According to r2SCAN+rVV10, the band of the torsion of CH3 bonded to three Mo (mixed with the rock of CH3 bonded to three Mo; one mode per cell) at the reacting site after the step AlMe2(OiPr) → AlMe(OiPr)* + Me* on clean Mo(110) surface (computational cell 1.1 nm² in area) (remark: not checked against measurements; the product may have lower forms) has an infrared band strength per cell for out-of-plane polarisation of 0.0 km/mol.

According to DFT-PBEsol, the band of the O-H stretch of OH bonded to Hf (the highest in wavenumber of 3 such; one mode per cell) at the reacting site after the step O-Hf(NEtMe)(OH)2* + H2O → O-Hf(OH)3* + HNEtMe (earlier: Hf(NEtMe)4 binds at O-H and loses NEtMe as HNEtMe, then H2O replaces the grafted group's NEtMe with OH, releasing HNEtMe (twice)) on α-cristobalite SiO2(101) with a single-silanol density of 4.9 nm⁻² (computational cell 1.6 nm² in area) (remark: not checked against measurements; the product may have lower forms; rough, from few k-points) has a sum of the two in-plane components of the infrared intensity per cell of 77 km/mol.